First-principles data

At the DFT-r2SCAN level, RaGa(BO3)F2 (P63/m) shows a hole effective mass in the ab plane of 2.6 m0.
According to r2SCAN+rVV10, BaSr2CaTe4 (P2/m, no. 10) has a hole mass along an axis tilted 12° from [101] of 0.64 m0, a hole effective mass along b of 0.66 m0 and a hole mass along an axis tilted 12° from [10−1] of 0.67 m0.
According to DFT-r2SCAN, Li2TlPuO6 (R3, no. 146) has a hole effective mass in the ab plane of 2.7 m0 and a hole effective mass along the c axis of 1.8 m0.
At the DFT-r2SCAN level, Cu2InAlSe4 (I-42m, no. 121) shows a hole effective mass in the ab plane of 0.70 m0 and a hole effective mass along the c axis of 0.96 m0.
At the DFT-r2SCAN level, neodymium disulfide (NdS2) (P21/c, no. 14) shows a hole effective mass along the c axis of 0.24 m0, a hole effective mass along b of 0.43 m0 and a hole effective mass along [100] of 7.7 m0.
According to r2SCAN+rVV10, C22H18N4O2 (P-1) has a hole mass along an axis tilted 24° from [1−11] of 16 m0 and a hole mass along an axis tilted 8° from [11−1] of 44 m0.
According to r2SCAN+rVV10, C5H5BBrF4N (C2/c, no. 15) has a hole effective mass at 18° from the normal to the ab plane of 1.4 m0 and a hole effective mass at 18° from the a axis of 16 m0.
At the DFT-r2SCAN level, CsCaPdF6 (Imma, no. 74) shows a hole effective mass along b of 0.92 m0.
At the r2SCAN+rVV10 level, C2H2N4O12 (P21/c, no. 14) shows a mh* (⊥ ab plane) of 4.0 m0, a hole effective mass along b of 5.2 m0 and a hole effective mass along [100] of 11 m0.
At the r2SCAN+rVV10 level, CuIBr3 (P-1, no. 2) shows a hole effective mass mh* at 10° from [010] of 2.0 m0 and a valence-band hole effective mass at an angle of 15° to the reciprocal axis a* of 2.5 m0.
According to DFT-r2SCAN, Ca3Ta4O12F2 (R-3m, no. 166) has a hole effective mass in the ab plane of 1.9 m0.
At the DFT-r2SCAN level, SrSmCuS3 (Pnma, no. 62) shows a hole effective mass along b of 0.66 m0, a hole effective mass along [100] of 1.8 m0 and a hole effective mass along the c axis of 3.3 m0.